First-principles data

| formula | symmetry | case | functional | remark | result |
|---|---|---|---|---|---|
| Sr3ScRhO6 | R-3c | electrons | HSE06 + spin-orbit coupling | - | Seebeck coefficient at 600 K and a carrier concentration of 1e+18 cm⁻³ -831 uV/K; Seebeck coefficient at 600 K and a carrier concentration of 1e+19 cm⁻³ -633 uV/K; Seebeck coefficient at 600 K and a carrier concentration of 1e+20 cm⁻³ -435 uV/K; Seebeck coefficient at 600 K and a carrier concentration of 1e+21 cm⁻³ -240 uV/K |
| yttrium nitrate | P2_1/c, No. 14 | holes | HSE06 + spin-orbit coupling | The holes are so heavy that they may hop rather than move in bands, which the calculation assumes | Seebeck coefficient at 600 K and a carrier concentration of 1e+18 cm⁻³ 801 uV/K; Seebeck coefficient at 600 K and a carrier concentration of 1e+19 cm⁻³ 603 uV/K; Seebeck coefficient at 600 K and a carrier concentration of 1e+20 cm⁻³ 404 uV/K; Seebeck coefficient at 600 K and a carrier concentration of 1e+21 cm⁻³ 203 uV/K |
| CdPtF6 | R-3 | holes | r²SCAN + spin-orbit coupling | The holes are so heavy that they may hop rather than move in bands, which the calculation assumes | Seebeck coefficient at 600 K and a carrier concentration of 1e+18 cm⁻³ 843 uV/K; Seebeck coefficient at 600 K and a carrier concentration of 1e+19 cm⁻³ 644 uV/K; Seebeck coefficient at 600 K and a carrier concentration of 1e+20 cm⁻³ 446 uV/K; Seebeck coefficient at 600 K and a carrier concentration of 1e+21 cm⁻³ 244 uV/K |
| BaSrAg2P2 | P-3m1, No. 164 | holes | HSE06 + spin-orbit coupling | - | Seebeck coefficient at 600 K and a carrier concentration of 1e+18 cm⁻³ 473 uV/K; Seebeck coefficient at 600 K and a carrier concentration of 1e+19 cm⁻³ 281 uV/K; Seebeck coefficient at 600 K and a carrier concentration of 1e+20 cm⁻³ 113 uV/K |
| BaLaAgTeS2 | Cmcm, No. 63 | electrons | r²SCAN + spin-orbit coupling | - | Seebeck coefficient at 600 K and a carrier concentration of 1e+18 cm⁻³ -596 uV/K; Seebeck coefficient at 600 K and a carrier concentration of 1e+19 cm⁻³ -398 uV/K; Seebeck coefficient at 600 K and a carrier concentration of 1e+20 cm⁻³ -206 uV/K; Seebeck coefficient at 600 K and a carrier concentration of 1e+21 cm⁻³ -56 uV/K |
| Ba3TiSn2O9 | P-3m1, No. 164 | holes | r²SCAN + spin-orbit coupling | - | Seebeck coefficient at 600 K and a carrier concentration of 1e+18 cm⁻³ 801 uV/K; Seebeck coefficient at 600 K and a carrier concentration of 1e+19 cm⁻³ 603 uV/K; Seebeck coefficient at 600 K and a carrier concentration of 1e+20 cm⁻³ 405 uV/K; Seebeck coefficient at 600 K and a carrier concentration of 1e+21 cm⁻³ 207 uV/K |
| lead orthosilicate | P-1, No. 2 | holes | r²SCAN + spin-orbit coupling | - | Seebeck coefficient at 600 K and a carrier concentration of 1e+18 cm⁻³ 667 uV/K; Seebeck coefficient at 600 K and a carrier concentration of 1e+19 cm⁻³ 469 uV/K; Seebeck coefficient at 600 K and a carrier concentration of 1e+20 cm⁻³ 273 uV/K; Seebeck coefficient at 600 K and a carrier concentration of 1e+21 cm⁻³ 89 uV/K |
| Ag2HgSnS4 | Pmn2_1, No. 31 | electrons | HSE06 + spin-orbit coupling | - | Seebeck coefficient at 600 K and a carrier concentration of 1e+18 cm⁻³ -336 uV/K; Seebeck coefficient at 600 K and a carrier concentration of 1e+19 cm⁻³ -157 uV/K; Seebeck coefficient at 600 K and a carrier concentration of 1e+20 cm⁻³ -51 uV/K |
| ZnRh2O4 | Fd-3m | electrons | r²SCAN + spin-orbit coupling | - | Seebeck coefficient at 600 K and a carrier concentration of 1e+18 cm⁻³ -667 uV/K; Seebeck coefficient at 600 K and a carrier concentration of 1e+19 cm⁻³ -469 uV/K; Seebeck coefficient at 600 K and a carrier concentration of 1e+20 cm⁻³ -275 uV/K; Seebeck coefficient at 600 K and a carrier concentration of 1e+21 cm⁻³ -109 uV/K |
| AgAuGa2Te4 | I-4, No. 82 | electrons | r²SCAN + spin-orbit coupling | The undoped crystal's own electrons and holes change the coefficient by 10 μV/K or more up to 10¹⁸ per cm³ at 600 K and up to 10¹⁸ at 900 K, and the second set's often at heavier doping and lower temperature too. Those values hang on the gap, and on giving electrons and holes the same relaxation time. r2SCAN usually makes a gap too narrow. HSE06 gives these bands a gap of 0.58 eV | Seebeck coefficient at 600 K and a carrier concentration of 1e+18 cm⁻³ -146 uV/K; Seebeck coefficient at 600 K and a carrier concentration of 1e+19 cm⁻³ -84 uV/K |
| LaYZr2O7 | Imma | electrons | r²SCAN + spin-orbit coupling | - | Seebeck coefficient at 600 K and a carrier concentration of 1e+18 cm⁻³ -566 uV/K; Seebeck coefficient at 600 K and a carrier concentration of 1e+19 cm⁻³ -369 uV/K; Seebeck coefficient at 600 K and a carrier concentration of 1e+20 cm⁻³ -183 uV/K; Seebeck coefficient at 600 K and a carrier concentration of 1e+21 cm⁻³ -51 uV/K |
| IrSbAs | P2_1/c, No. 14 | electrons | HSE06 + spin-orbit coupling | - | Seebeck coefficient at 600 K and a carrier concentration of 1e+18 cm⁻³ -705 uV/K; Seebeck coefficient at 600 K and a carrier concentration of 1e+19 cm⁻³ -508 uV/K; Seebeck coefficient at 600 K and a carrier concentration of 1e+20 cm⁻³ -322 uV/K; Seebeck coefficient at 600 K and a carrier concentration of 1e+21 cm⁻³ -159 uV/K |
| Hf2Ni2GaSb | I-42d | electrons | HSE06 + spin-orbit coupling | - | Seebeck coefficient at 600 K and a carrier concentration of 1e+18 cm⁻³ -431 uV/K; Seebeck coefficient at 600 K and a carrier concentration of 1e+19 cm⁻³ -404 uV/K; Seebeck coefficient at 600 K and a carrier concentration of 1e+20 cm⁻³ -221 uV/K; Seebeck coefficient at 600 K and a carrier concentration of 1e+21 cm⁻³ -73 uV/K |
| SrTe2F10 | C2/c, No. 15 | holes | HSE06 + spin-orbit coupling | - | Seebeck coefficient at 600 K and a carrier concentration of 1e+18 cm⁻³ 787 uV/K; Seebeck coefficient at 600 K and a carrier concentration of 1e+19 cm⁻³ 589 uV/K; Seebeck coefficient at 600 K and a carrier concentration of 1e+20 cm⁻³ 391 uV/K; Seebeck coefficient at 600 K and a carrier concentration of 1e+21 cm⁻³ 197 uV/K |
| La2Si4CN6 | Pnma, No. 62 | electrons | r²SCAN + spin-orbit coupling | - | Seebeck coefficient at 600 K and a carrier concentration of 1e+18 cm⁻³ -649 uV/K; Seebeck coefficient at 600 K and a carrier concentration of 1e+19 cm⁻³ -451 uV/K; Seebeck coefficient at 600 K and a carrier concentration of 1e+20 cm⁻³ -256 uV/K; Seebeck coefficient at 600 K and a carrier concentration of 1e+21 cm⁻³ -81 uV/K |
| Mg2HfO4 | C2/m | electrons | HSE06 + spin-orbit coupling | - | Seebeck coefficient at 600 K and a carrier concentration of 1e+18 cm⁻³ -508 uV/K; Seebeck coefficient at 600 K and a carrier concentration of 1e+19 cm⁻³ -312 uV/K; Seebeck coefficient at 600 K and a carrier concentration of 1e+20 cm⁻³ -137 uV/K; Seebeck coefficient at 600 K and a carrier concentration of 1e+21 cm⁻³ -43 uV/K |